Task: estimate the r2SCAN+rVV10 result for the Wulff shape of α (corundum, R-3c) Al2O3 (with water at a chemical potential of -1.0 eV from a free molecule's energy at 0 K, built from the faces (0001), (01-12), (10-10), (11-20)) (remark: not checked against measurements).
Answer: area share of the (11-20) faces 4.0 %, area share of the (0001) faces 6 %, area share of the (01-12) faces 73 % and area share of the (10-10) faces 17 %